Calculations on a surface Co atom (bonded to 7 Si, and to C of the adsorbate; 0.2 Å below the adsorbate-free surface's top heavy atom) beside intact adsorbed Mo(CO)6 on bare CoSi2(111), ending in a Si-Co-Si trilayer (coverage 0.91 per nm²) with RPBE ΔSCF on r2SCAN+rVV10 geometries (remark: its lab check passed, but had no case like this; its calibration, in a metal, may not carry over; at best metastable, as a reacted form is lower) yield a binding energy of the Co 2p3/2 photoemission line (zero at the Fermi level, calibrated using one measured line) of 779.00 eV.

With r2SCAN ΔSCF on r2SCAN+rVV10 geometries, we obtain for a surface Co atom (bonded to 9 Co, and to In of the adsorbate; level with the adsorbate-free surface's top heavy atom; one of 3 alike) beside reacted InMe3 (split into CH3In (on Co) and 2 × CH3 (on Co)) on clean Co(0001) surface (coverage 1.19 per nm²) (remark: its lab check passed, but had no case like this; its calibration, in a metal, may not carry over; other products may be lower; about the mean of a spin-split line) a binding energy of the Co 2p3/2 photoemission line (zero at the Fermi level, calibrated using one measured line) of 778.33 eV.